According to transition-state theory on r2SCAN+rVV10, tetrakis(dimethylamido)hafnium adsorbed on a full inhibitor layer of dichlorodimethylsilane (bound by SiMe2Cl2 + H* → SiC2H6Cl* + HCl; 2.6 per nm²), less one molecule per cell, on amorphous Si3N4 film surface with NH2 and NH site densities of 4.3 and 4.3 nm⁻², respectively (10 Pa gas pressure, 1.16 nm² cell) (remark: not checked against measurements; one patch of a glass that a learned potential made; the slab has a lower form; with estimated vibrations) has a log10 of the equilibrium fractional coverage by the intact molecule, ignoring reactions (250 °C) of -7.5.